| Formula | Space group | measured | Theory | Remark | Formation energy [eV/atom] |
|---|---|---|---|---|---|
| Cu4HfGeO8 | C2/m | - | SevenNet-l3i5 (machine-learned potential) | - | -1.3 |
| CH₄ | I4̄3m, No. 217 | - | RPA@r2SCAN | - | -0.2 |
| InAgTe₂ | Amm2, No. 38 | InAgTe2 (I-42d): formation enthalpy = -0.3187 eV/atom | MACE-MPA-0 (machine-learned potential) | - | -0.3 |
| Al₃Te₂Se₂ | C2/m, No. 12 | - | DFT-HSE06 | - | -0.6 |
| Ti₃S₃Se₂Te | P3m1, No. 156 | - | rev-vdW-DF2 | - | -1.1 |
| FeHf2Ga2 | P4/mbm | - | MS-PBEl | - | -0.4 |
| Co₃Cr | Pm3̄m, No. 221 | - | RPA@PBEsol | doubtful: it includes the strain energy of another functional's geometry | 0.1 |
| PtS₂F₂ | C2/m, No. 12 | - | rev-vdW-DF2 | - | -0.4 |